DFT results

Q: What does DFT (r2SCAN) give for Ga₂₅In₂Hf₉ (space group Imm2) (middle pair)?
A: The density of states within about 0.4 eV of the Fermi energy is 0.254 states/eV per atom and the defect–defect interaction energy (negative if attractive) is -0.058 eV.

Q: What does hybrid DFT (HSE06) give for aluminum on the iron site (site 6 of 6) in CoFe₁₁ (space group P-6m2) (9.09% Al)?
A: The density of states within about 0.4 eV of the Fermi energy is 0.487 states/eV per atom, the spin polarization P close to the Fermi level is -53.77 %, the total spin magnetic moment of the cell is 32.69 Bohr magnetons and the largest local magnetic moment (spin contribution) is 3.309 Bohr magnetons.

Q: What does DFT (PBEsol) give for fluorine on the nitrogen site in WNb₂CN₂ (space group P-6m2) (1 in 8)?
A: The density of states within about 0.4 eV of the Fermi energy is 0.337 states/eV per atom.

Q: What does MS-B86bl give for ScGeSe (space group P4/nmm) (remark: doubtful)?
A: The density of states within about 0.4 eV of the Fermi energy is 0.337 states/eV per atom.

Task: estimate the TM result for Zn₈Zr₃Sc (space group P3m1).
Answer: density of states within about 0.4 eV of the Fermi energy 0.932 states/eV per atom

Task: estimate the SCAN+rVV10 result for zirconium on the yttrium site (site 2 of 2) in Y₄ZnC₂Bi (space group P-6m2) (1 in 16).
Answer: density of states within about 0.4 eV of the Fermi energy 0.577 states/eV per atom

Task: estimate the DFT (PBEsol) result for tungsten on the titanium site (site 3 of 3) in PdTi₅ (space group Cmmm) (5% W).
Answer: density of states within about 0.4 eV of the Fermi energy 1.351 states/eV per atom

Task: estimate the DFT (PBEsol) result for neutral antisite aluminum on the nickel sublattice in Al₆NiCo (space group R3m) (32-atom cell).
Answer: density of states within about 0.4 eV of the Fermi energy 0.572 states/eV per atom, spin polarization P close to the Fermi level -16.48 %, total spin magnetic moment of the cell 3.505 Bohr magnetons and largest local magnetic moment (spin contribution) 1.188 Bohr magnetons

Q: What does DFT (PBEsol) give for a neutral carbon interstitial defect in Hf₂Sc₂N₃ (space group P-1) (28-atom cell)?
A: The density of states within about 0.4 eV of the Fermi energy is 0.278 states/eV per atom.

Task: estimate the hybrid DFT (HSE06) result for indium on the silicon site in V₆SiC₃ (space group P2₁/m) (1 in 4).
Answer: density of states within about 0.4 eV of the Fermi energy 0.441 states/eV per atom

Q: What does DFT (r2SCAN) give for a neutral O interstitial in Au2Ag (space group I4/mmm) (27-atom cell) (remark: doubtful)?
A: The density of states within about 0.4 eV of the Fermi energy is 0.224 states/eV per atom.

Q: What does DFT (PBEsol) give for Ge substituting for Ni (next to 4 Co, 4 Ni and 4 Pd) in FeCo2PdNi4 (space group P-4m2) (1 in 16)?
A: The density of states within about 0.4 eV of the Fermi energy is 1.092 states/eV per atom, the spin polarization P close to the Fermi level is -53.85 %, the total spin magnetic moment of the cell is 33.17 Bohr magnetons and the largest local magnetic moment (spin contribution) is 2.663 Bohr magnetons.